crystal & symmetry & functional & computed energy band gap [eV] & measured \\
\hline
Pd$_{3}$P$_{2}$S$_{8}$ & P$\bar{3}$m1, #164 & GW (G₀W₀@r2SCAN) & 2.64 & optical gap 2.2 eV (trigonal, approximate) \\
Y(OH)$_{2}$I & P2$_{1}$/m, #11 & r2SCAN+rVV10 & 2.95 & - \\
C$_{15}$H$_{7}$N$_{3}$S$_{2}$ & P2$_{1}$/m, #11 & r2SCAN+rVV10 & 1.90 & - \\
In(NH$_{3}$)F$_{3}$ & Aem2, #39 & r2SCAN+rVV10 & 5.07 & - \\